Calculated properties

Compound, Space group, Functional, E_f [eV atom⁻¹]
ordered TlGaSe1.5S0.5, "C2/c, #15", r2SCAN, -0.72
LiSrLaMg3N4, "C2/m, #12", r2SCAN, -0.92